{"compound": "reaction Ti(N(CH3)2)(Cp)* → Ti(Cp)* + N(CH3)2* on Si/Ti-terminated C54-TiSi2(131) (axes a < b < c)", "method": "RPBE//rev-vdW-DF2", "remark": "this method puts whole depositions too far uphill", "surface reaction energy ΔE, each adsorbate in its own cell [eV]": 0.56}
{"compound": "surface step Al(CH₃)₂* + TiCl₄* → Al(CH₃)₂Cl* + TiCl₃* on the aluminum-terminated (110) face of Al₃Ti", "method": "optB88-vdW//rev-vdW-DF2", "remark": "this method puts whole depositions too far uphill; an adsorbate has partly split", "surface reaction energy ΔE, each adsorbate in its own cell [eV]": 0.46}
{"compound": "OH-terminated amorphous SiO₂ (4.1 OH/nm²)", "system": "reaction O-H* + O-MoCl4* → (O)2MoCl3* + HCl (later ligand exchange; following O-H* + MoCl5 → O-MoCl4* + HCl; the grafted Mo is bonded to one O and one OH of the surface), 1.45 nm² surface cell", "method": "HSE06-D3(BJ)//r2SCAN+rVV10 with a ωB97M-V cluster correction", "remark": "not checked against measurements; one patch of a glass that a learned potential made", "overall reaction energy, products separated [eV]": 0.84, "E_rxn, adsorbed final state, no desorption [eV]": 0.62, "desorption energy of the gaseous product [eV]": 0.23}
{"compound": "dissociation of adsorbed CCH₂OH into adsorbed CCHOH and H on Ir(111)", "method": "optB88-vdW//rev-vdW-DF2", "remark": "not checked against measurements", "surface reaction energy ΔE, each adsorbate in its own cell [eV]": -0.18}
{"compound": "bare Ru(0001)", "system": "reaction CH3O3S* + H2 → MeSO3H + H* at a full inhibitor layer of methanesulfonic acid (bound by MeSO3H → CH3SO3* + ½ H2; 5.7 per nm²), 1.57 nm² cell", "method": "rev-vdW-DF2//r2SCAN+rVV10", "remark": "r2SCAN+rVV10 missed its lab check on layers' densities and losses; the reference surface relaxed to a lower form", "reaction energy to the adsorbed products, relative to the separated reactants [eV]": 0.72, "reaction energy from the separated reactants to the separated products [eV]": 1.68, "desorption energy of the gaseous by-product [eV]": 0.96}
{"compound": "the reaction Ru(cyclo[CH2CHCHCHCHCH])(CO)3* → Ru(CO)3* + cyclo[CH2CHCHCHCHCH]* on Ru/Si-terminated CsCl-type RuSi(110)", "method": "r2SCAN+rVV10//rev-vdW-DF2", "remark": "this method puts whole depositions too far uphill", "surface reaction energy ΔE, each adsorbate in its own cell [eV]": -0.79}
{"compound": "Cu(100) at a terrace loading of 1.0 Br/nm²", "system": "etch step *Cu + *Br → CuBr(g) (the Cu is an adatom, and takes Br from the terrace), 1.01 nm² surface cell", "method": "RPBE//r2SCAN+rVV10", "remark": "not checked against measurements", "ΔE_rxn including desorption of the products [eV]": 1.95, "energy of reaction to the adsorbed products, desorption energy not included [eV]": 0.06, "product desorption energy [eV]": 1.89}
{"compound": "CHCHCHCHCH(ads) → CHCHCCHCH(ads) + H(ads) on Al-terminated θ-phase CuAl₂(001)", "method": "rev-vdW-DF2", "remark": "not checked against measurements", "surface reaction energy ΔE, each adsorbate in its own cell [eV]": 0.14}